Simulation summary

Sr2Bi2Ti2OF2 [No. 139], Al at infinite dilution / DFT-r2SCAN (remark: it replaces O) / heat of solution ΔH_sol at the solubility limit 1.58 eV / volume change 28.9 Å³ per solute atom
YbPdIn2 [No. 63], Ir at infinite dilution / DFT-r2SCAN (remark: it replaces Pd) / heat of solution ΔH_sol at the solubility limit -0.01 eV / volume change -1.9 Å³ per solute atom